Computed values

With RPBE, we obtain for a Pd5Ge2(20-1) slab (space group C2/c) a vacuum work function of 4.59 eV.
With r2SCAN+rVV10, we obtain for a NaZr5Te10(01-1) slab (space group P-1) a vacuum work function of 3.77 eV.
With r2SCAN, we obtain for the (114) surface of Pt7SnSi2 (space group I4/mmm) a vacuum work function of 5.16 eV.
With r2SCAN, we obtain for a Zr4CuAl(102) slab (space group P4/mmm) a vacuum work function of 3.99 eV.
Calculations on a La2IrGa(10-2) slab (space group P21/m) with r2SCAN+rVV10 yield a vacuum work function of 2.92 eV.
Calculations on an α-Th(100) slab with r2SCAN yield a vacuum work function of 3.43 eV. In the lab, Th (Fm-3m) shows a work function of 3.5 eV (photoelectric).
Calculations on a Mg7Tl5(100) slab (space group Cmmm) with r2SCAN yield a vacuum work function of 3.74 eV.
With r2SCAN, we obtain for a LuScSi(001) slab (space group I4/mmm) a vacuum work function of 2.69 eV.
Calculations on a La3RuGe3(010) slab (space group Cmcm) with r2SCAN yield a vacuum work function of 2.35 eV.
With r2SCAN, we obtain for the (112) surface of Hf4CuSi4 (space group C2/m) a vacuum work function of 4.24 eV.
Calculations on a TbNb2Al4(001) slab (space group I4/mmm) with r2SCAN yield a vacuum work function of 3.64 eV.
With r2SCAN+rVV10, we obtain for a ScRhSi(101) slab (space group Pnma) a vacuum work function of 3.49 eV.
With r2SCAN+rVV10, we obtain for a TaCu(001) slab (space group P4/nmm) a vacuum work function of 3.84 eV.
Calculations on the (100) surface of α-VIr (space group Cmmm) with r2SCAN yield a vacuum work function of 4.32 eV.
Calculations on an YZnSn(10-12) slab (space group P63/mmc) with r2SCAN yield a vacuum work function of 4.14 eV.
Calculations on an Y3Cu11(011) slab (space group Immm) with r2SCAN yield a vacuum work function of 3.85 eV.
With r2SCAN, we obtain for a HfZrIr(112) slab (space group Pnma) a vacuum work function of 3.95 eV.
With r2SCAN, we obtain for a La3Rh2(10-11) slab (space group R-3) a vacuum work function of 2.80 eV.
With r2SCAN, we obtain for a Nb6Cu7(01-12) slab (space group R-3m) a vacuum work function of 4.23 eV.
With r2SCAN+rVV10, we obtain for the (110) surface of Sn3Te (space group P4/mmm) a vacuum work function of 4.10 eV.
Calculations on the (0001) surface of Hf3Al4C6 (space group R-3m) with r2SCAN yield a vacuum work function of 4.15 eV.
With r2SCAN, we obtain for a Sc2Zr3Ge4(30-2) slab (space group P21/c) a vacuum work function of 3.70 eV.
Calculations on the (110) surface of OsPdAl2 (space group P4/mmm) with r2SCAN yield a vacuum work function of 4.93 eV.
With r2SCAN, we obtain for the (103) surface of Nb2Mo (space group I4/mmm) a vacuum work function of 4.57 eV.
With r2SCAN+rVV10, we obtain for the (0001) surface of La2NI2 (space group R-3m) a vacuum work function of 4.55 eV.
Calculations on a Ti2NbZn(101) slab (space group I4/mmm) with r2SCAN yield a vacuum work function of 3.81 eV.
With r2SCAN, we obtain for the (11-20) surface of Zr2IrAl3 (space group P63/mmc) a vacuum work function of 4.00 eV.
Calculations on the (22-43) surface of Ti8Sb (space group R-3) with r2SCAN yield a vacuum work function of 3.23 eV.
With r2SCAN, we obtain for the (11-1) surface of Ba2Pd9Sb3 (space group C2/c) a vacuum work function of 3.15 eV.
Calculations on a Ba2SrPd(021) slab (space group Pnma) with r2SCAN yield a vacuum work function of 2.48 eV.
With r2SCAN, we obtain for a Sc4GaTe3(10-1) slab (space group P2/c) a vacuum work function of 3.66 eV.
Calculations on a NiIrSi(100) slab (space group Pnma) (spin polarisation off) with r2SCAN yield a vacuum work function of 4.86 eV.